Computed values

| Formula | Method | Remark | Segregation energy from its most stable site in bulk Ru (negative if bound) [eV] |
|---|---|---|---|
| Ge diffusion along the (10-11)[1-210] symmetric tilt grain boundary in hcp Ru | PBEsol | the same calculation in r2SCAN missed its lab check | -0.72 |